First-principles data

the reaction Ir(CH2CHCH2)3* → Ir(CH2CHCH2)2(CH2CHCH)* + H* on Ir(111) precovered with 5.0 O per nm², 1.61 nm² cell
functional: harmonic transition-state theory on r2SCAN+rVV10//rev-vdW-DF2
remark: the same calculation in rev-vdW-DF2 missed its lab check on clean surfaces' barriers; the barrier may be far too high, as the top wasn't joined to the reactant; the barrier may be too low, as DFT didn't follow the whole path; no saddle, as the path falls straight to the products; may be too fast, as any rise to the separated fragments isn't counted
decadic logarithm of the forward rate coefficient in s⁻¹ at 200 °C: 11.6
decadic logarithm of the forward rate coefficient in s⁻¹ at 300 °C: 11.7
decadic logarithm of the forward rate coefficient in s⁻¹ at 400 °C: 11.9

the reaction (Cp)* → cyclo[CCHCHCHCH]* + H* on Al-terminated NiAl(100)
functional: harmonic transition-state theory on r2SCAN+rVV10//rev-vdW-DF2
remark: the same calculation in rev-vdW-DF2 missed its lab check on barriers; a much lower path may exist
decadic logarithm of the forward rate coefficient in s⁻¹ at 200 °C: -2.1
decadic logarithm of the forward rate coefficient in s⁻¹ at 300 °C: 0.6
decadic logarithm of the forward rate coefficient in s⁻¹ at 400 °C: 2.5
log10 of the reverse rate coefficient in s⁻¹ per surface site at 300 °C, for unit coverages of the reacting species: 0.2

reaction Ru(CH2CHCHCH2)(PhEt)* + O* → Ru(CH2CHCHCH2)* + cyclo[C(CH2CH3)(O)CHCHCHCHCH]* on Ru(0001) precovered with 5.0 O per nm², 1.59 nm² cell, PhEt: ethylbenzene
functional: harmonic transition-state theory on r2SCAN+rVV10//rev-vdW-DF2
remark: the same calculation in rev-vdW-DF2 missed its lab check on clean surfaces' barriers; a pose with a barely broken bond is lower; an adsorbed state may be short-lived; the barrier may be far too high, as the path may not begin at the reactant's lowest pose; the barrier may be too low, as DFT didn't follow the whole path; DFT didn't follow the whole path; may be too fast, as any rise to the separated fragments isn't counted
log10 of the forward rate constant in s⁻¹ at 200 °C, per site at unit coverages: -3.5
log10 of the forward rate constant in s⁻¹ at 300 °C, per site at unit coverages: -0.6
log10 of the forward rate constant in s⁻¹ at 400 °C, per site at unit coverages: 1.5

cleavage of hydrogen from surface-bound CH3N(CH3)CH2CH2N, with CH3N(CH2)CH2CH2N and H both staying adsorbed, on Ni2Al3(10-11) terminated by aluminum
functional: harmonic transition-state theory on optB88-vdW//rev-vdW-DF2
remark: the same calculation in rev-vdW-DF2 missed its lab check on barriers
decadic logarithm of the forward rate coefficient in s⁻¹ at 200 °C: -0.4
decadic logarithm of the forward rate coefficient in s⁻¹ at 300 °C: 1.9
decadic logarithm of the forward rate coefficient in s⁻¹ at 400 °C: 3.6
log10 of the reverse rate coefficient in s⁻¹ per surface site at 300 °C, for unit coverages of the reacting species: -4.9

reaction Rh(acac)(cod)* → Rh(acac)* + cod* on Rh(211) precovered with 5.6 Al per nm², 1.78 nm² cell, acac: acetylacetonate, cod: 1,5-cyclooctadiene
functional: harmonic transition-state theory on RPBE//rev-vdW-DF2
remark: it may split as it lands; may be too fast, as any rise to the separated fragments isn't counted
decadic logarithm of the forward rate coefficient in s⁻¹ at 200 °C: 5.8
decadic logarithm of the forward rate coefficient in s⁻¹ at 300 °C: 7.2
decadic logarithm of the forward rate coefficient in s⁻¹ at 400 °C: 8.2

loss of one H atom from adsorbed HCOOH to the Mo(110) surface, leaving COOH* and H*, at a (CH3)3CN precoverage of 2.9 per nm², slab area 1.75 × 10⁻¹⁴ cm² per cell
functional: harmonic transition-state theory on rev-vdW-DF2
remark: this method missed its lab check on clean surfaces' barriers
decadic logarithm of the forward rate coefficient in s⁻¹ at 200 °C: 12.4
decadic logarithm of the forward rate coefficient in s⁻¹ at 300 °C: 12.5
decadic logarithm of the forward rate coefficient in s⁻¹ at 400 °C: 12.6
log10 of the reverse rate coefficient in s⁻¹ per surface site at 300 °C, for unit coverages of the reacting species: 4.8

bond-breaking step that turns adsorbed CHC(CH)N into adsorbed CHCCH plus nitrogen adatom on Co/Si-terminated CoSi2(110)
functional: harmonic transition-state theory on optB88-vdW//rev-vdW-DF2
remark: the same calculation in rev-vdW-DF2 missed its lab check on barriers; the surface itself rearranges
decadic logarithm of the forward rate coefficient in s⁻¹ at 200 °C: -4.2
decadic logarithm of the forward rate coefficient in s⁻¹ at 300 °C: -1.1
decadic logarithm of the forward rate coefficient in s⁻¹ at 400 °C: 1.0
log10 of the reverse rate coefficient in s⁻¹ per surface site at 300 °C, for unit coverages of the reacting species: 9.1

reaction CH2C(C)CH* → CH2CC* + CH* on Al-terminated RuAl(100) precovered with 1.9 tmm per nm², 1.07 nm² cell, tmm: trimethylenemethane
functional: harmonic transition-state theory on optB88-vdW//rev-vdW-DF2
remark: the same calculation in rev-vdW-DF2 missed its lab check on clean surfaces' barriers; the barrier may be far too high, as the path may not begin at the reactant's lowest pose
decadic logarithm of the forward rate coefficient in s⁻¹ at 200 °C: -1.7
decadic logarithm of the forward rate coefficient in s⁻¹ at 300 °C: 0.9
log10 of the reverse rate coefficient in s⁻¹ per surface site at 300 °C, for unit coverages of the reacting species: 1.2

the reaction ScBr3* + SiH3* → ScBr2* + SiH3Br* on Sc/Si-terminated ScSi(010) (axes c < a < b)
functional: harmonic transition-state theory on optB88-vdW//rev-vdW-DF2
remark: the same calculation in rev-vdW-DF2 missed its lab check on barriers; no saddle, and the path may rise further
log10 of the forward rate constant in s⁻¹ at 200 °C, per site at unit coverages: -9.8
log10 of the forward rate constant in s⁻¹ at 300 °C, per site at unit coverages: -6.1
log10 of the forward rate constant in s⁻¹ at 400 °C, per site at unit coverages: -3.4
log10 of the reverse rate coefficient in s⁻¹ per surface site at 300 °C, for unit coverages of the reacting species: 9.7

the reaction MoH2(NH3)Cp2* → MoH(NH3)Cp2* + H* on Mo/N-terminated β-Mo2N(001)
functional: harmonic transition-state theory on RPBE//rev-vdW-DF2
remark: an adsorbate's ring lies on the surface, and has nearly left its metal; the barrier may be far too high, as the path may not begin at the reactant's lowest pose
decadic logarithm of the forward rate coefficient in s⁻¹ at 200 °C: 7.6
decadic logarithm of the forward rate coefficient in s⁻¹ at 300 °C: 8.8
decadic logarithm of the forward rate coefficient in s⁻¹ at 400 °C: 9.6
log10 of the reverse rate coefficient in s⁻¹ per surface site at 300 °C, for unit coverages of the reacting species: 9.3

the reaction Pt(CH3)2(Cp)* → Pt(CH3)2* + (Cp)* on Pt(111)
functional: harmonic transition-state theory on optB88-vdW//rev-vdW-DF2
remark: the same calculation in rev-vdW-DF2 missed its lab check on barriers; an adsorbate's ring lies on the surface, and has nearly left its metal
decadic logarithm of the forward rate coefficient in s⁻¹ at 200 °C: 10.5
decadic logarithm of the forward rate coefficient in s⁻¹ at 300 °C: 11.1
decadic logarithm of the forward rate coefficient in s⁻¹ at 400 °C: 11.5

HCHO* → CH2* + O* on Al/Cu-terminated η2-CuAl(001) (axes b < c < a)
functional: harmonic transition-state theory on r2SCAN+rVV10//rev-vdW-DF2
remark: the same calculation in rev-vdW-DF2 missed its lab check on barriers
decadic logarithm of the forward rate coefficient in s⁻¹ at 200 °C: 3.4
decadic logarithm of the forward rate coefficient in s⁻¹ at 300 °C: 5.1
decadic logarithm of the forward rate coefficient in s⁻¹ at 400 °C: 6.4
log10 of the reverse rate coefficient in s⁻¹ per surface site at 300 °C, for unit coverages of the reacting species: -1.0
common logarithm of the reaction probability per molecule striking the surface from the gas at 300 °C: 0.0

bond-breaking step that turns adsorbed Hf(NH)Br3 into adsorbed HfNBr3 plus hydrogen adatom on Hf/N-terminated HfN(100)
functional: harmonic transition-state theory on optB88-vdW//rev-vdW-DF2
remark: the same calculation in rev-vdW-DF2 missed its lab check on barriers
decadic logarithm of the forward rate coefficient in s⁻¹ at 200 °C: -4.8
decadic logarithm of the forward rate coefficient in s⁻¹ at 300 °C: -1.7
decadic logarithm of the forward rate coefficient in s⁻¹ at 400 °C: 0.4
log10 of the reverse rate coefficient in s⁻¹ per surface site at 300 °C, for unit coverages of the reacting species: -0.5

reaction Al(CH3CH(CH2)CH3)2* + CuI* → Al(CH3CH(CH2)CH3)2I* + Cu* on Al/Cu-terminated θ-CuAl2(101)
functional: harmonic transition-state theory on optB88-vdW//rev-vdW-DF2
remark: the same calculation in rev-vdW-DF2 missed its lab check on barriers; only an estimate, as no saddle converged
log10 of the forward rate constant in s⁻¹ at 200 °C, per site at unit coverages: 9.2
log10 of the forward rate constant in s⁻¹ at 300 °C, per site at unit coverages: 9.5
log10 of the forward rate constant in s⁻¹ at 400 °C, per site at unit coverages: 9.8
log10 of the reverse rate coefficient in s⁻¹ per surface site at 300 °C, for unit coverages of the reacting species: 11.7

the reaction Ni(acac)* → Ni* + acac* on Ni/Si-terminated NiSi(111), acac: acetylacetonate
functional: harmonic transition-state theory on rev-vdW-DF2
remark: this method missed its lab check on barriers; no saddle was found on the path
decadic logarithm of the forward rate coefficient in s⁻¹ at 200 °C: 11.6
decadic logarithm of the forward rate coefficient in s⁻¹ at 300 °C: 11.9
decadic logarithm of the forward rate coefficient in s⁻¹ at 400 °C: 12.2
log10 of the reverse rate coefficient in s⁻¹ per surface site at 300 °C, for unit coverages of the reacting species: 9.5

the reaction SiHCl3* → SiHCl2* + Cl* on Ni-terminated δ-Ni2Si(100) (axes b < a < c) precovered with 5.7 CO per nm², 1.05 nm² cell
functional: harmonic transition-state theory on r2SCAN+rVV10//rev-vdW-DF2
remark: the same calculation in rev-vdW-DF2 missed its lab check on clean surfaces' barriers; the layer rearranges into a higher form than its reference, and a lower one may exist; it may split as it lands; the saddle has no imaginary mode on a rigid slab; the barrier may be too low, as DFT didn't follow the whole path
decadic logarithm of the forward rate coefficient in s⁻¹ at 200 °C: 7.3
decadic logarithm of the forward rate coefficient in s⁻¹ at 300 °C: 8.2
decadic logarithm of the forward rate coefficient in s⁻¹ at 400 °C: 8.8

the reaction SiHCl3* → SiCl3* + H* on Si-terminated Mo3Si(110) precovered with 7.4 Br per nm², 1.35 nm² cell
functional: harmonic transition-state theory on optB88-vdW//rev-vdW-DF2
remark: the same calculation in rev-vdW-DF2 missed its lab check on clean surfaces' barriers; the layer rearranges into a higher form than its reference, and a lower one may exist; DFT didn't follow the whole path; may be too fast, as any rise to the separated fragments isn't counted
decadic logarithm of the forward rate coefficient in s⁻¹ at 200 °C: -3.5
decadic logarithm of the forward rate coefficient in s⁻¹ at 300 °C: -0.9
decadic logarithm of the forward rate coefficient in s⁻¹ at 400 °C: 1.0
log10 of the reactive uptake coefficient at 300 °C, excluding site blocking by the layer: -13.4

reaction Pt(CO)* → Pt* + CO* on Si-terminated PtSi(011) (axes b < a < c) precovered with 12.7 Pt per nm², slab area 1.58 × 10⁻¹⁴ cm² per cell
functional: harmonic transition-state theory on optB88-vdW//rev-vdW-DF2
remark: the same calculation in rev-vdW-DF2 missed its lab check on clean surfaces' barriers; the surface itself rearranges; the layer rearranges into a lower form than its reference; the layer has a lower arrangement that the search missed; the barrier may be too high, as the path starts above the reactants' lowest state; counts from the reactant's rearranged layer; the top may be too high, as its layer is in a higher form than the reactant's; the layer is metastable
decadic logarithm of the forward rate coefficient in s⁻¹ at 200 °C: 3.3
decadic logarithm of the forward rate coefficient in s⁻¹ at 300 °C: 4.8
decadic logarithm of the forward rate coefficient in s⁻¹ at 400 °C: 6.0